Task: estimate the r²SCAN result for BaW2O7 in P-1 (no spin).
Answer: ρ 6.83 g/cc and cohesive energy per atom 6.39 eV atom⁻¹

Task: estimate the r²SCAN result for In$_{2}$MoO$_{6}$ in C2/c, #15.
Answer: ρ 6.26 g/cc, energy relative to competing phases 34 meV/atom and cohesive energy per atom 4.99 eV atom⁻¹

Q: What does r²SCAN give for Ba2Sm2Mn4O11 in P2?
A: The ρ is 6.78 g/cc, the energy relative to competing phases is 39 meV/atom and the total DOS at the Fermi energy is 0.13 per eV per atom.

Q: What does r2SCAN+rVV10 give for Si2Sb2Te in P2/c?
A: The ρ is 5.15 g/cc, the energy relative to competing phases is 41 meV/atom, the cohesive energy per atom is 3.55 eV atom⁻¹ and the total DOS at the Fermi energy is 0.06 per eV per atom.

Q: What does r2SCAN+U give for IrNiO$_{4}$ in Cmmm, #65?
A: The ρ is 8.41 g/cc, the energy relative to competing phases is -5 meV/atom and the total DOS at the Fermi energy is 0.25 per eV per atom.

Q: What does r²SCAN give for ThFe3Ni2 in P6/mmm?
A: The ρ is 9.63 g/cc, the energy relative to competing phases is 90 meV/atom, the cohesive energy per atom is 4.99 eV atom⁻¹ and the total DOS at the Fermi energy is 0.83 per eV per atom.

Q: What does r²SCAN give for GeO$_{2}$Si$_{2}$ in P2$_{1}$, #4?
A: The ρ is 3.22 g/cc, the energy relative to competing phases is 78 meV/atom and the cohesive energy per atom is 5.51 eV atom⁻¹.

Task: estimate the r2SCAN+U result for CoPtGa2O6 in I41/acd.
Answer: ρ 7.64 g/cc and energy relative to competing phases 106 meV/atom

Task: estimate the r²SCAN result for YScZrO5 in Cmc21.
Answer: ρ 4.35 g/cc, energy relative to competing phases 48 meV/atom and cohesive energy per atom 7.30 eV atom⁻¹

Task: estimate the r2SCAN+rVV10 result for I$_{2}$N$_{3}$ScZr$_{2}$ in R3m, #160.
Answer: ρ 5.71 g/cc, energy relative to competing phases 108 meV/atom and cohesive energy per atom 5.89 eV atom⁻¹

Task: estimate the r²SCAN result for ZnGaAlO4 in P3m1.
Answer: ρ 5.22 g/cc, energy relative to competing phases 196 meV/atom and cohesive energy per atom 5.01 eV atom⁻¹

Task: estimate the r²SCAN result for BeSi$_{4}$V in I4/mcm, #140.
Answer: ρ 3.43 g/cc, energy relative to competing phases 337 meV/atom, cohesive energy per atom 4.42 eV atom⁻¹ and total DOS at the Fermi energy 0.37 per eV per atom

Q: What does r²SCAN give for Hf$_{2}$Ni$_{9}$Zr in R$\bar{3}$m, #166?
A: The ρ is 10.67 g/cc, the energy relative to competing phases is 1 meV/atom, the cohesive energy per atom is 5.50 eV atom⁻¹ and the total DOS at the Fermi energy is 0.25 per eV per atom.

Q: What does r²SCAN give for Y2PtAs2 in R-3m?
A: The ρ is 7.82 g/cc, the energy relative to competing phases is 17 meV/atom, the cohesive energy per atom is 5.47 eV atom⁻¹ and the total DOS at the Fermi energy is 0.19 per eV per atom.

Q: What does r²SCAN give for Ge$_{2}$Mo$_{3}$ in P4$_{1}$32, #213?
A: The ρ is 9.37 g/cc, the energy relative to competing phases is 465 meV/atom, the cohesive energy per atom is 4.62 eV atom⁻¹ and the total DOS at the Fermi energy is 1.01 per eV per atom.

Task: estimate the r²SCAN result for Al$_{2}$S$_{3}$ in I$\bar{4}$2d, #122.
Answer: ρ 1.05 g/cc and cohesive energy per atom 4.37 eV atom⁻¹
In the lab, Al2S3 (P61) shows a cohesive energy of 4.59 eV per atom (heats of formation). In the lab, Al2S3 (wurtzite) shows a density of 2550 kg/m³.

Task: estimate the r²SCAN result for BaCr$_{2}$S$_{5}$Sn in P$\bar{1}$, #2.
Answer: ρ 3.88 g/cc, energy relative to competing phases 25 meV/atom and cohesive energy per atom 4.25 eV atom⁻¹

Task: estimate the r²SCAN result for H$_{6}$K$_{2}$MnNa in Fm$\bar{3}$m, #225.
Answer: ρ 2.11 g/cc, energy relative to competing phases -5 meV/atom and cohesive energy per atom 2.24 eV atom⁻¹

Task: estimate the r2SCAN+rVV10 result for AlSe$_{6}$Zr$_{2}$ in C2/m, #12.
Answer: ρ 5.00 g/cc, energy relative to competing phases 42 meV/atom and cohesive energy per atom 4.84 eV atom⁻¹

Task: estimate the r²SCAN result for Ca$_{3}$Sb$_{4}$Y$_{2}$ in P2$_{1}$, #4.
Answer: ρ 4.82 g/cc and cohesive energy per atom 4.03 eV atom⁻¹

Task: estimate the r2SCAN+rVV10 result for Pd$_{3}$Te$_{2}$ in Pnn2, #34.
Answer: ρ 8.93 g/cc, cohesive energy per atom 3.99 eV atom⁻¹ and total DOS at the Fermi energy 0.361 per eV per atom
Experiment gives Pd3Te2 (Rh3Te2 type, Cmcm) a density of 9.87 g/cm³ (X-ray density, X-ray diffraction).

Q: What does r2SCAN+U give for NiIn2O5 in C2/m?
A: The ρ is 6.75 g/cc and the energy relative to competing phases is 69 meV/atom.

Q: What does r²SCAN give for Ge3WN4 in P1?
A: The ρ is 7.11 g/cc, the energy relative to competing phases is 23 meV/atom, the cohesive energy per atom is 5.09 eV atom⁻¹ and the total DOS at the Fermi energy is 0.06 per eV per atom.

Q: What does r²SCAN give for Ag$_{2}$Au$_{4}$Ra in P$\bar{1}$, #2?
A: The ρ is 12.80 g/cc, the energy relative to competing phases is 26 meV/atom, the cohesive energy per atom is 3.33 eV atom⁻¹ and the total DOS at the Fermi energy is 0.24 per eV per atom.